Calculated properties

Crystal; System; Method; Remark; Result
interface-adjacent H interstitial in the HfO2/GaAs(110) heterostructure; 1.9 Å into the GaAs from interface 2, the lower (110) face of GaAs against HfO2, bonded to 1 As + 1 Ga at charge +1, bonded to 1 Ga at charge -1; HISS; "one site in one model; a metastable level in HSE06; includes a wider rearrangement of the stack; not converged with the cell's size; the same calculation in HSE06 missed its lab check"; transition level above valence band of GaAs (0/-1) 0.20 eV
interstitial O near the interface of Al2O3 on Ga-terminated GaAs(001); 6.2 Å into the amorphous Al2O3 from interface 1, the upper cation-terminated (001) face of GaAs against Al2O3, bonded to 1 Al + 1 O at charge 0, bonded to 3 Al at charge -2; HSE06 hybrid DFT; "one site in one model; one charge is only metastable; the defect moves or rebonds away from this site; not converged with the cell's size; its depth differs with its charge; this method missed its lab check"; "transition level above valence band of GaAs (0/-2) -0.34 eV; transition level below conduction band of GaAs (0/-2) 1.59 eV; transition level above valence band of amorphous Al2O3 (0/-2) 2.46 eV; transition level below conduction band of amorphous Al2O3 (0/-2) 2.97 eV"